Computed values

- Ru at the symmetric Σ5 (310)[001] tilt GB in W (bcc), substituting for W, 1.26 solute atoms per nm²: r²SCAN + Landauer transport (remark: this method missed its lab check on pure metals' clean boundaries; may not be converged) solute contribution to the specific grain boundary resistance 0 fΩ m², area-specific resistance 1.13 fΩ m², average probability of electron reflection 49.6 %, G/A (Landauer) 0.4385 ×10¹⁵ S/m²